Calculated properties

α-AlF3(01-12) at its sixfold site, ligand transfer F* + BBr3 → Br* + BFBr2, which hands Br to a top Al atom (originally bonded to 6 F), 1.92 nm² cell by transition-state theory on rev-vdW-DF2//r²SCAN+rVV10 (remark: r2SCAN+rVV10 missed its lab check on barriers; the products lie above the transition state) => log10(rate/s⁻¹) per free site, from the gas at 1 Torr and 150 °C 2.8, log10(rate/s⁻¹) per free site, from the gas at 1 Torr and 250 °C 2.3, log10(rate/s⁻¹) per free site, from the gas at 1 Torr and 350 °C 2.1, log10 of the surface reaction rate constant in s⁻¹ at 150 °C, from the adsorbed state 6.4, log10 of the surface reaction rate constant in s⁻¹ at 250 °C, from the adsorbed state 7.7, log10 of the surface reaction rate constant in s⁻¹ at 350 °C, from the adsorbed state 8.6
hydroxylated rutile SnO$_{2}$(110) with terminal OH at 4.7 nm⁻² and bridging OH at 4.7 nm⁻², reaction O-InEt2* + H2O → O-InEt(OH)* + C2H6 (co-reactant's ligand exchange; following O-H* + InEt3 → O-InEt2* + C2H6; the grafted In is bonded to one O and one OH of the surface), surface supercell of 1.29 nm² by transition-state theory on rev-vdW-DF2//r²SCAN+rVV10 (remark: r2SCAN+rVV10 missed its lab check on barriers; a higher saddle may lie on the way; sensitive to the slab's thickness) => log10(rate/s⁻¹) per free site from the gas at 1 Torr, 100 °C -0.6, log10(rate/s⁻¹) per free site from the gas at 1 Torr, 200 °C -0.1, log10(rate/s⁻¹) per free site from the gas at 1 Torr, 300 °C 0.3, log10(rate/s⁻¹) per free site from the gas at 1 Torr, 400 °C 0.6, log10 of the surface reaction rate constant in s⁻¹, starting from the adsorbed state, at 100 °C 1.4, log10 of the surface reaction rate constant in s⁻¹, starting from the adsorbed state, at 200 °C 3.9
Ge(111):F with one F per top Ge, etch step (*Ge)3GeF + H2O(g) → (*Ge)2GeF(OH) + *GeH (H2O breaking the Ge-Ge back bond), cell area 1.25 nm² by transition-state theory on r²SCAN+rVV10 (remark: this method missed its lab check on barriers) => log10(rate/s⁻¹) per free site, from the gas at 1 Torr and 25 °C -18.2, log10(rate/s⁻¹) per free site, from the gas at 1 Torr and 250 °C -9.5, log10(rate/s⁻¹) per free site, from the gas at 1 Torr and 600 °C -4.8, log10 of the surface reaction rate constant in s⁻¹ at 25 °C, from the adsorbed state -16.6, log10 of the surface reaction rate constant in s⁻¹ at 250 °C, from the adsorbed state -4.4, log10 of the surface reaction rate constant in s⁻¹ at 600 °C, from the adsorbed state 2.2
F/NH-terminated a-Si$_{3}$N$_{4}$ (4.3 F/nm², 4.3 NH/nm²), etch step (*N)2(*NH)SiF + HF(g) → (*N)(*NH)SiF2 + *NH (HF breaking the Si-N back bond (to *N)), cleavage of the 1.80 Å bond of the Si initially coordinated by F at 1.59 Å and N at 1.69, 1.80 and 1.84 Å, cell area 1.16 nm² by transition-state theory on RPBE//r²SCAN+rVV10 (remark: r2SCAN+rVV10 missed its lab check on barriers; its edge-sharing tetrahedra may be unusually reactive; one patch of a glass that a learned potential made; one site of one small amorphous model; the surface is metastable, as it has a lower form) => log10(r/s⁻¹) for barrier crossing per vacant site from the gas at 1 Torr and 25 °C -16.4, log10(r/s⁻¹) for barrier crossing per vacant site from the gas at 1 Torr and 250 °C -8.5, log10(r/s⁻¹) for barrier crossing per vacant site from the gas at 1 Torr and 600 °C -4.2, log10 k (k in s⁻¹, reaction from the adsorbed state, 25 °C) -10.1, log10 k (k in s⁻¹, reaction from the adsorbed state, 250 °C) -0.8
glassy HfF$_{4}$, ligand transfer F* + SOCl2 → Cl* + SOFCl, which hands Cl to a top Hf atom (originally bonded to 6 F), cell area 1.39 nm² by transition-state theory on RPBE//r²SCAN+rVV10 (remark: r2SCAN+rVV10 missed its lab check on barriers; a lower path may exist; one site of one small amorphous model; the barrier may be largely the molecule's release from another site) => log10(rate/s⁻¹) per free site, from the gas at 1 Torr and 150 °C -14.1, log10(rate/s⁻¹) per free site, from the gas at 1 Torr and 250 °C -11.4, log10(rate/s⁻¹) per free site, from the gas at 1 Torr and 350 °C -9.5
clean GaAs(110) surface, reaction AsH3(g) → AsH2* + H* (dissociative adsorption; AsH2 goes to the Ga atom and H to the Sb atom) at two bonded surface atoms (bare Ga and bare Sb), surface supercell of 1.35 nm² by transition-state theory on RPBE//r²SCAN+rVV10 (remark: r2SCAN+rVV10 missed its lab check on barriers) => log10(rate/s⁻¹) per free site from the gas at 1 Torr, 400 °C -5.0, log10(rate/s⁻¹) per free site from the gas at 1 Torr, 550 °C -3.5, log10(rate/s⁻¹) per free site from the gas at 1 Torr, 700 °C -2.4
diamond(111) surface with a full monolayer of H, one per top C atom, etch step (*C)3CH + CF3(g) → (*C)3C• + CHF3(g) (CF3• taking H), in-plane cell area of 0.88 nm² by transition-state theory on HSE06-D3(BJ)//r²SCAN+rVV10 with a ωB97M-V cluster correction (remark: r2SCAN+rVV10 missed its lab check on barriers; semilocal DFT tends to lower or remove radicals' barriers) => log10(r/s⁻¹) for barrier crossing per vacant site from the gas at 1 Torr and 25 °C -0.3, log10(r/s⁻¹) for barrier crossing per vacant site from the gas at 1 Torr and 250 °C 0.8, log10(r/s⁻¹) for barrier crossing per vacant site from the gas at 1 Torr and 600 °C 1.7, log10 k (k in s⁻¹, reaction from the adsorbed state, 25 °C) 7.8, log10 k (k in s⁻¹, reaction from the adsorbed state, 250 °C) 9.5
pristine In$_{0.5}$Ga$_{0.5}$As(110), etch step *Ga + *AsH2 + HCl(g) → *Ga-Cl + AsH3(g) (HCl turning AsH2 into AsH3, with its Cl going to Ga; once the site has reacted with 2 HCl), in-plane cell area of 1.46 nm² by transition-state theory on RPBE//r²SCAN+rVV10 (remark: not checked against measurements; a barrierless path may exist; a lower path may exist; the alloy is an ordered stand-in) => log10(r/s⁻¹) for barrier crossing per vacant site from the gas at 1 Torr and 25 °C -5.0, log10(r/s⁻¹) for barrier crossing per vacant site from the gas at 1 Torr and 250 °C -1.5, log10(r/s⁻¹) for barrier crossing per vacant site from the gas at 1 Torr and 600 °C 0.5
otherwise H-covered 3C-SiC(001)-2×1, reaction SiHCl3(g) → SiHCl2* + Cl* (dissociative adsorption) at the two atoms of one dimer (bare Si and bare Si), 1.52 nm² cell by transition-state theory on rev-vdW-DF2//r²SCAN+rVV10 (remark: r2SCAN+rVV10 missed its lab check on barriers) => log10(rate/s⁻¹) per free site from the gas at 1 Torr, 1100 °C 2.5, log10(rate/s⁻¹) per free site from the gas at 1 Torr, 1350 °C 2.4, log10(rate/s⁻¹) per free site from the gas at 1 Torr, 1600 °C 2.3, log10 of the surface reaction rate constant in s⁻¹, starting from the adsorbed state, at 1100 °C 12.0, log10 of the surface reaction rate constant in s⁻¹, starting from the adsorbed state, at 1350 °C 12.0
clean InP(110) surface, etch step SF6(g) → 2 F (each on 1 In) + SF4 (near the surface, with no covalent bond to it) (SF6 breaking its S-F bond), cell area 1.47 nm² by transition-state theory on r²SCAN+rVV10 (remark: not checked against measurements; a spin crossing wasn't calculated) => log10(rate/s⁻¹) per free site, from the gas at 1 Torr and 25 °C -6.7, log10(rate/s⁻¹) per free site, from the gas at 1 Torr and 250 °C -2.0, log10(rate/s⁻¹) per free site, from the gas at 1 Torr and 600 °C 0.7, log10 of the surface reaction rate constant in s⁻¹ at 25 °C, from the adsorbed state -0.9, log10 of the surface reaction rate constant in s⁻¹ at 250 °C, from the adsorbed state 5.5, log10 of the surface reaction rate constant in s⁻¹ at 600 °C, from the adsorbed state 9.0
monolayer MoS2, with one top S in 16 missing, etch step CH3Cl(g) → CH3 (near the surface, with no covalent bond to it) + Cl (on 3 Mo) (CH3Cl breaking its C-Cl bond), 1.40 nm² cell by transition-state theory on HSE06-D3(BJ)//r²SCAN+rVV10 (remark: not checked against measurements) => log10(r/s⁻¹) for barrier crossing per vacant site from the gas at 1 Torr and 25 °C -4.5, log10(r/s⁻¹) for barrier crossing per vacant site from the gas at 1 Torr and 250 °C -1.5, log10(r/s⁻¹) for barrier crossing per vacant site from the gas at 1 Torr and 600 °C 0.3, log10 k (k in s⁻¹, reaction from the adsorbed state, 25 °C) -1.3, log10 k (k in s⁻¹, reaction from the adsorbed state, 250 °C) 3.9, log10 k (k in s⁻¹, reaction from the adsorbed state, 600 °C) 6.7
α-cristobalite SiO$_{2}$(101) surface with 4.9 single silanol groups/nm², reaction O-SnCl3* + H2O → O-SnCl2(OH)* + HCl (co-reactant's ligand exchange; following O-H* + SnCl4 → O-SnCl3* + HCl; the grafted Sn is bonded to one O of the surface), simulation cell of area 1.63 nm² by transition-state theory on HSE06-D3(BJ)//r²SCAN+rVV10 with a ωB97M-V cluster correction (remark: r2SCAN+rVV10 missed its lab check on barriers; the products lie above the transition state) => log10(r/s⁻¹) per free site from the gas at 1 Torr and 200 °C 1.0, log10(r/s⁻¹) per free site from the gas at 1 Torr and 300 °C 1.1, log10(r/s⁻¹) per free site from the gas at 1 Torr and 400 °C 1.2, base-10 logarithm of the forward reaction rate constant (s⁻¹) from the adsorbed complex at 100 °C -0.8, base-10 logarithm of the forward reaction rate constant (s⁻¹) from the adsorbed complex at 200 °C 1.9, base-10 logarithm of the forward reaction rate constant (s⁻¹) from the adsorbed complex at 300 °C 3.7
stepped Si(001)-(2×1) with rebonded SB steps, H-terminated except at the reaction site, reaction SbH3(g) → SbH2* + H* (dissociative adsorption) at the two atoms of the upper terrace's last dimer (bare Si and bare Si), surface supercell of 4.73 nm² by transition-state theory on r²SCAN+rVV10 (remark: this method missed its lab check on barriers; a barrierless path may exist; a lower path may exist) => log10(rate/s⁻¹) per free site from the gas at 1 Torr, 400 °C 3.8, log10(rate/s⁻¹) per free site from the gas at 1 Torr, 600 °C 3.6, log10(rate/s⁻¹) per free site from the gas at 1 Torr, 800 °C 3.5, log10(rate/s⁻¹) per free site from the gas at 1 Torr, 1000 °C 3.4, log10 of the surface reaction rate constant in s⁻¹, starting from the adsorbed state, at 400 °C 12.0, log10 of the surface reaction rate constant in s⁻¹, starting from the adsorbed state, at 600 °C 12.1
glassy HfOF$_{2}$, ligand transfer F* + AlCl(CH3)2 → Cl* + AlF(CH3)2, which hands Cl to a top Hf atom (originally bonded to 6 F), cell area 1.39 nm² by transition-state theory on RPBE//r²SCAN+rVV10 (remark: r2SCAN+rVV10 missed its lab check on barriers; a lower path may exist; one site of one small amorphous model; the barrier may be largely the molecule's release from another site; this method's largest rise lies between other states) => log10(rate/s⁻¹) per free site, from the gas at 1 Torr and 350 °C -3.5, log10 of the surface reaction rate constant in s⁻¹ at 150 °C, from the adsorbed state 4.2, log10 of the surface reaction rate constant in s⁻¹ at 250 °C, from the adsorbed state 5.6, log10 of the surface reaction rate constant in s⁻¹ at 350 °C, from the adsorbed state 6.6
adsorbate-free Ge(001)-(2×1), reaction H2O(g) → OH* + H* (dissociative adsorption; OH goes to the Ge atom and H to the Sn atom) at the two atoms of one dimer (bare Ge and bare Sn), surface supercell of 2.56 nm² by transition-state theory on r²SCAN+rVV10 (remark: this method missed its lab check on barriers) => log10(rate/s⁻¹) per free site from the gas at 1 Torr, 300 °C -1.6, log10(rate/s⁻¹) per free site from the gas at 1 Torr, 400 °C -1.0, log10(rate/s⁻¹) per free site from the gas at 1 Torr, 500 °C -0.6, log10 of the surface reaction rate constant in s⁻¹, starting from the adsorbed state, at 300 °C 3.2, log10 of the surface reaction rate constant in s⁻¹, starting from the adsorbed state, at 400 °C 4.5, log10 of the surface reaction rate constant in s⁻¹, starting from the adsorbed state, at 500 °C 5.5
clean AlSb(110), reaction Si2H6(g) → SiH3* + SiH3* (dissociative adsorption; SiH3 goes to the Sb atom and SiH3 to the Al atom) at two bonded surface atoms (bare Al and bare Sb), 1.61 nm² cell by transition-state theory on HSE06-D3(BJ)//r²SCAN+rVV10 (remark: r2SCAN+rVV10 missed its lab check on barriers) => log10(rate/s⁻¹) per free site from the gas at 1 Torr, 400 °C -2.5, log10(rate/s⁻¹) per free site from the gas at 1 Torr, 550 °C -1.7, log10(rate/s⁻¹) per free site from the gas at 1 Torr, 700 °C -1.1, log10 of the surface reaction rate constant in s⁻¹, starting from the adsorbed state, at 400 °C 2.2, log10 of the surface reaction rate constant in s⁻¹, starting from the adsorbed state, at 550 °C 4.1, log10 of the surface reaction rate constant in s⁻¹, starting from the adsorbed state, at 700 °C 5.4